BiMnO(BO3) (Pnma) by r2SCAN+U -> cell volume per atom 13.3 Å³/atom
calcium oxyapatite (Ca10O(PO4)6) by r2SCAN -> cell volume per atom 12.9 Å³/atom